[RPBE//rev-vdW-DF2] CH3C(CH2)CH3 adsorbed on Al-terminated D023-ZrAl3(110) (remark: the same calculation in rev-vdW-DF2 missed its lab check): energy of adsorption (negative = exothermic) = -0.07 eV, E_f (vs. CH4(g), H2(g)) = 3.61 eV
[r2SCAN+rVV10] AlMe2(OiPr) adsorbed on aminated monoclinic HfO2(001), with 3.8 bridging NH2 and 3.8 bridging OH per nm², intact molecule, surface coverage 0.95 nm^-2 (remark: not checked against measurements; counts from the monomer, though the vapour can be largely dimers; the surface is metastable, as it has a lower form): adsorption energy, defined as E(adsorbate/surface) − E(surface) − E(free adsorbate) = -2.46 eV
[optB88-vdW//rev-vdW-DF2] (CH3)2NNH2 adsorbed on the Mo(110) surface precovered with 4.5 × 10^14 N(CH3)2/cm², in-plane cell area 1.12 nm² (remark: the same calculation in rev-vdW-DF2 missed its lab check on clean surfaces; the layer rearranges into a higher form than its reference, and a lower one may exist): energy of adsorption (negative = exothermic) = -0.61 eV, change in adsorption energy relative to the clean surface (positive = weaker binding) = 1.19 eV
[r2SCAN+rVV10//rev-vdW-DF2] HCl adsorbed on the Cl-precovered (8.0 nm⁻²), Si-terminated (112) surface of tetragonal WSi2, in-plane cell area 1.24 nm² (remark: the same calculation in rev-vdW-DF2 missed its lab check on clean surfaces; the surface itself rearranges; the layer rearranges into a lower form than its reference; the layer has a lower arrangement that the search missed; may include a further rebuilding of the surface): energy of adsorption (negative = exothermic) = -0.24 eV, change in adsorption energy relative to the clean surface (positive = weaker binding) = 0.05 eV